First-principles data

- monoclinic Co2TeSe3 (#12): r2SCAN+rVV10 number of electrons in occupied 3d states per Co atom 7.8, mean energy of the filled cobalt 3d states measured from the Fermi level -1.74 eV, number of electrons in occupied 5s states per Te atom 1.9, mean energy of the filled tellurium 5s states measured from the Fermi level -11.50 eV, number of electrons in occupied 5p states per Te atom 4.0, mean energy of the filled tellurium 5p states measured from the Fermi level -3.40 eV
- orthorhombic Hf2ZrP (#63): r2SCAN elastic constant C11 204 GPa, elastic constant C12 89.4 GPa, elastic constant C13 131 GPa, elastic constant C22 243 GPa, elastic constant C23 72.2 GPa, elastic constant C33 207 GPa